Calculated properties

rhombohedral Hf-Fe-Ir compound Hf₂Fe₃Ir [R-3m, #166] by r2SCAN => bulk modulus B 180 GPa
tetragonal Hf-Nb-Mo compound HfNbMo₂ [P4/mmm, #123] by r2SCAN => bulk modulus B 190 GPa
tetragonal zirconium indium antimonide Zr₂InSb₃ [P-4m2, #115] by r2SCAN => bulk modulus B 92 GPa
tetragonal lanthanum platinum aluminum silicide La₂Pt₃AlSi₄ [P-4m2, #115] by r2SCAN => bulk modulus B 139 GPa
MgHfRhIr [F-43m] by r2SCAN => bulk modulus B 187 GPa
orthorhombic strontium beryllium phosphide Sr₂BeP₂ [Cmc2₁, #36] by r2SCAN => bulk modulus B 48 GPa
ScZrRh [Cmcm] by r2SCAN => bulk modulus B 106 GPa
hexagonal La-Ag-Al compound LaAg₂Al₃ [P6/mmm, #191] by r2SCAN => bulk modulus B 90 GPa
triclinic C₈H₂₂CeCl₃O₃ [P-1, #2] by r²SCAN+rVV10 => bulk modulus B 12 GPa
monoclinic Mn₂ZrF₈·6H₂O [C2/c, #15] by r²SCAN+U+rVV10 => bulk modulus B 49 GPa
ScAuGa2 [Cmcm] by r2SCAN => bulk modulus B 109 GPa
monoclinic calcium magnesium rhodium oxide Ca₂MgRhO₆ [P2₁/c, #14] by r2SCAN => bulk modulus B 145 GPa